We ran PBEsol+SOC on BaRuFeS6 [P-6m2, #187] and found that its calculated E_gap is 0.00 eV.

We ran HSE06 hybrid DFT on Hf2Sn [Cmmm, #65] (ε_biax = +2% in the (100) plane) and found that its calculated E_gap is 0.00 eV.

When HfNbC2 [R-3m, #166] (+3% equibiaxial strain in (11-20), other strain components zero) is calculated with HSE06 hybrid DFT, the calculated E_gap is 0.00 eV.

When SrCa2Ga4 [Immm] is calculated with WC, the calculated E_gap is 0.00 eV.